Simulation summary

- CH2NH adsorbed on N-terminated ε-TaN(10-11): rev-vdW-DF2 shortest C-Ta distance (adsorbate C, surface Ta) 2.26 Å, shortest N-Ta distance (adsorbate N, surface Ta) 2.15 Å, adsorbate C–H bond length 1.10 Å, adsorbate C–N bond length 1.46 Å, adsorbate N–H bond length 1.02 Å